Relaxed structures from a DFT study of the reaction Ti(N(CH3)2)3(Cp)* → Ti(N(CH3)2)2(Cp)* + N(CH3)2* on Si-terminated C54-TiSi2(111) precovered with 17.6 Ti per nm²

They can include metastable forms and reference structures, such as a clean host or a free molecule. Learned potentials proposed many of the starting structures, and made any amorphous part.

A slab (Si64Ti64, net moment 4.5 μB), relaxed in rev-vdW-DF2 with the first 40 atoms held:
128
Lattice="13.9682 0 0 -5.9337 13.0041 0 0 0 27.5" pbc="T T F"
Si 10.981 0.555 6
Si 1.509 2.181 6
Si 6.006 3.806 6
Si 10.502 5.432 6
Si 1.03 7.057 6
Si 5.526 8.683 6
Si -3.946 10.308 6
Si 0.551 11.934 6
Si 8.08 1.548 6.934
Si -1.392 3.174 6.934
Si 3.104 4.799 6.934
Si 7.601 6.425 6.934
Si -1.871 8.05 6.934
Si 2.625 9.676 6.934
Si 7.122 11.301 6.934
Si -2.35 12.927 6.934
Ti 13.449 0.798 7.256
Ti 3.977 2.423 7.256
Ti 8.473 4.049 7.256
Ti -0.999 5.674 7.256
Ti 3.498 7.3 7.256
Ti 7.994 8.925 7.256
Ti -1.478 10.551 7.256
Ti 3.019 12.176 7.256
Ti 6.051 0.165 8.19
Ti 10.548 1.791 8.19
Ti 1.076 3.416 8.19
Ti 5.572 5.042 8.19
Ti 10.068 6.667 8.19
Ti 0.597 8.293 8.19
Ti 5.093 9.918 8.19
Ti -4.379 11.544 8.19
Si 1.948 1.04 8.512
Si 6.445 2.666 8.512
Si 10.941 4.291 8.512
Si 1.469 5.917 8.512
Si 5.965 7.542 8.512
Si -3.506 9.168 8.512
Si 0.99 10.793 8.512
Si 5.486 12.419 8.512
Si 8.506 0.41 9.432
Si 13.002 2.035 9.432
Si 3.531 3.661 9.432
Si 8.027 5.287 9.431
Si -1.445 6.912 9.431
Si 3.052 8.537 9.432
Si 7.548 10.163 9.432
Si -1.924 11.788 9.431
Si 4.345 1.247 9.72
Si 8.842 2.872 9.719
Si -0.63 4.498 9.72
Si 3.866 6.123 9.719
Si 8.362 7.749 9.72
Si -1.109 9.374 9.72
Si 3.387 11 9.72
Si 7.883 12.626 9.72
Si 10.888 0.68 10.728
Si 1.416 2.307 10.729
Si 5.912 3.932 10.729
Si 10.408 5.556 10.728
Si 0.937 7.183 10.729
Si 5.433 8.808 10.728
Si -4.04 10.433 10.73
Si 0.457 12.059 10.729
Ti 6.809 1.563 11.012
Ti 11.305 3.188 11.013
Ti 1.834 4.814 11.013
Ti 6.329 6.439 11.012
Ti -3.143 8.064 11.013
Ti 1.354 9.69 11.012
Ti 5.851 11.315 11.014
Ti -3.621 12.941 11.013
Ti 13.324 0.863 11.858
Ti 3.853 2.487 11.857
Ti 8.349 4.113 11.855
Ti -1.123 5.739 11.856
Ti 3.374 7.364 11.856
Ti 7.869 8.989 11.857
Ti -1.603 10.615 11.856
Ti 2.894 12.24 11.856
Si 4.842 0.082 12.352
Si 9.34 1.707 12.351
Si -0.133 3.334 12.353
Si 4.364 4.958 12.352
Si 8.86 6.583 12.351
Si -0.612 8.21 12.351
Si 3.886 9.835 12.352
Si 8.379 11.461 12.354
Si 1.7 1.392 13.291
Si 6.196 3.018 13.291
Si 10.692 4.642 13.291
Si 1.221 6.268 13.29
Si 5.718 7.894 13.291
Si -3.754 9.52 13.291
Si 0.741 11.144 13.29
Si 5.237 12.77 13.291
Ti 7.201 0.668 13.623
Ti 11.698 2.293 13.629
Ti 2.227 3.919 13.625
Ti 6.724 5.545 13.623
Ti -2.749 7.17 13.626
Ti 1.748 8.795 13.623
Ti 6.244 10.421 13.629
Ti -3.229 12.046 13.624
Ti 4.133 1.588 14.327
Ti 8.629 3.213 14.322
Ti -0.845 4.84 14.327
Ti 3.654 6.464 14.326
Ti 8.152 8.088 14.326
Ti -1.321 9.715 14.326
Ti 3.173 11.34 14.325
Ti 7.671 12.967 14.329
Ti 9.585 0.939 14.962
Ti 0.119 2.568 14.963
Ti 4.614 4.192 14.964
Ti 9.109 5.816 14.964
Ti -0.361 7.443 14.962
Ti 4.133 9.067 14.963
Ti 8.631 10.694 14.966
Ti -0.841 12.318 14.963
Ti 1.998 0.391 15.702
Ti 6.496 2.013 15.702
Ti 10.984 3.64 15.701
Ti 1.517 5.266 15.702
Ti 6.012 6.892 15.701
Ti -3.456 8.515 15.7
Ti 1.038 10.14 15.702
Ti 5.527 11.77 15.701
